ordered Ba0.25Sr0.75SnO3 (Im-3m) by SevenNet-l3i5 (machine-learned potential) => highest zone-center phonon frequency of the computed cell 721.4 cm⁻¹
Heusler AlMn2V(110) surface (Fm-3m), 8.1 Å thin film by PBE (remark: doubtful) => net magnetic moment μ 0.8 μB/atom
ordered Na0.5Li0.5TaO3 (R3) by PBE => lattice parameter along the a axis 5.398 Å, length of lattice vector c 13.89 Å, theoretical density 6.931 g/cc, mean NN distance 2.001 Å, average distance between Ta and its 6 nearest neighbours 2.006 Å
IrNi3Pd2Pt2Si4 (Pm) by r²SCAN (remark: doubtful: it includes the strain energy of another functional's geometry) => formation energy -0.6 eV atom⁻¹
ordered Ta0.5Nb0.5C (P-6m2) by PET-OMat-S (machine-learned potential) => polycrystalline shear modulus in the Voigt-Reuss-Hill approximation 105.5 GPa, Young's modulus E in the Hill approximation 280.2 GPa, c11 440.6 GPa, c12 179.7 GPa, c13 151.6 GPa, c33 618.9 GPa
Zr3Ti2N5 (C2/m) by PBEsol (remark: doubtful: it includes the strain energy of another functional's geometry) => formation energy -2.0 eV atom⁻¹
GeIrLa (I41md) by r²SCAN+rVV10 => density of states within about 0.4 eV of the Fermi energy 0.584 states/eV per atom
AlBa2NbO6 (P4/mmm) by SevenNet-l3i5 (machine-learned potential) => cell volume per atom 13 Å³/atom
Pb3Se2Te(010) surface (P21/m), 4.4 Å thin film by SevenNet-0 (machine-learned potential) => surface energy σ 0.1 J/m2
ordered NaMgSb0.5As0.5(110) surface (Pmma), 4.5 Å thin film by PBEsol => mean NN distance 2.704 Å, z_max − z_min of the slab's atomic positions 2.306 Å, minimum distance between any two atoms 2.562 Å
ordered Si0.5Sn0.5 (P3m1), neutral native Sn interstitial (Sn_i), 36-atom host supercell by r²SCAN => calculated HOMO-LUMO gap 0.021 eV
HgINa2S (P4/mmm) by PET-OMAD-S (machine-learned potential) (remark: doubtful: the cell and its end members may not have kept one structure) => enthalpy of mixing ΔH_mix from the Pm-3m end members Na3SI and Hg3SI -66.12 meV atom⁻¹
ordered GaP0.5As0.5(100) surface (P-4m2), 13.7 Å thin film by HSE06@PBE => ionization potential 5.4 eV
AlF4Li, (110)-cut slab, film thickness ~9 Å by HSE06@PBE => calculated lowest direct bandgap 8.979 eV
Al2LaO6Sc(100) surface (Imm2), 8.0 Å thin film by MACE-MPA-0+D3(BJ) (machine-learned potential) => surface energy σ 1.9 J/m2
ordered Ga0.5Al0.5N(11-20) surface (R3m), 6.3 Å thin film by PET-OMat-S (machine-learned potential) => surface energy σ 2.0 J/m2